DFT results

1. non-crystalline SiC hydrogenated to 42 at.% H (cell formula Si40C44H60), one HF molecule, energetically preferred site in one glass model, centered 2.49 Å from the nearest atom of the unperturbed network, closest approach H–H at 1.59 Å, guest at rest: r²SCAN+rVV10 (remark: the glass is a bond-switching model) harmonic wavenumber of the guest with the glass held still (highest mode) 3680 cm-1, harmonic wavenumber of the guest with the glass held still (2nd highest mode) 510 cm-1, harmonic wavenumber of the guest with the glass held still (3rd highest mode) 450 cm-1, harmonic wavenumber of the guest with the glass held still (4th highest mode) 110 cm-1, harmonic wavenumber of the guest with the glass held still (5th highest mode) 50 cm-1
2. reaction Ti(CH3CH(CH3)O)2* → Ti(CH3CH(CH3)O)(CH3C(CH3)O)* + H* on Al-terminated Al3Ti(110): optB88-vdW//rev-vdW-DF2 (remark: the same calculation in rev-vdW-DF2 missed its lab check; the barrier may be too low, as DFT didn't follow the whole path) activation barrier from the adsorbed reactant 0.94 eV
3. rutile TiO2 with 2 Al for Ti and 2 Sb for Ti in 8 formula units, lowest arrangement found, stress-free, space group Cmmm, the ideal rutile cell's axes a ≤ b: PBEsol on r²SCAN+rVV10 geometries (remark: this method missed its lab check) optical permittivity along a 5.15, optical permittivity along b 5.15, optical permittivity along c 6.33
4. free-standing wurtzite (P6_3mc) AlN(0001) slab with 2 cation layers, 2×2 cell, with 1 × (N³⁻ added on the positive face and N³⁻ taken off on the negative face) per 33 Å² cell, faces named by its polarization as cut: r²SCAN+rVV10 (remark: not checked against measurements; the film left that phase as it relaxed, and what it became depends on the search; the phase may yet survive in DFT) change from the bulk in the spacing between cation layers 1 and 2 (counted from the polarization's positive face) -3.0 %
5. anatase-phase TiO2 with 1 Ti replaced by Mg and 2 O replaced by F in a cell of 8 formula units, lowest-energy configuration found, zero stress, space group Cm, ideal anatase axes with a ≤ b: PBEsol on r²SCAN+rVV10 geometries (remark: not checked against measurements) mean Born effective charge of Ti along a 6.25 e, mean Born effective charge of Ti along b 5.67 e, mean Born effective charge of Ti along c 5.32 e, mean Born effective charge of Mg along a 2.30 e, mean Born effective charge of Mg along b 2.57 e, mean Born effective charge of Mg along c 2.47 e
6. the gas-phase reaction WOCl4(NH2Me) → WOCl4 + MeNH2: a collision-limit estimate on r²SCAN-D4//PBE0-D3(BJ) (remark: not checked against measurements) log10 of an upper bound on the high-pressure rate constant in s⁻¹ (200 °C) 7.2, log10 of an upper bound on the high-pressure rate constant in s⁻¹ (300 °C) 9.1, log10 of an upper bound on the high-pressure rate constant in s⁻¹ (400 °C) 10.4
7. CH3NC* → CH2NC* + H* on Ru/Si-terminated RuSi(110) with the CsCl structure: harmonic transition-state theory on rev-vdW-DF2 (remark: this method missed its lab check on barriers) log10 of the forward rate constant in s⁻¹ (200 °C) -1.8, log10 of the forward rate constant in s⁻¹ (300 °C) 0.3, log10 of the forward rate constant in s⁻¹ (400 °C) 1.8, log10 of the backward rate constant in s⁻¹ (300 °C, per site at unit coverages) 7.8
8. Pt (Fm-3m, No. 225), Cl interstitial (Cl_{i}), ground-state configuration, Cl adjacent to 4 Pt, Cl2 gas as the Cl reservoir: RPBE on rescaled r²SCAN geometries (remark: not checked against measurements; run without spin, though r2SCAN would give the crystal moments; the small cell strains the interstitial, raising its energy) solution energy (without zero-point energy) 5.32 eV, solution energy (with zero-point energy from r2SCAN) 5.38 eV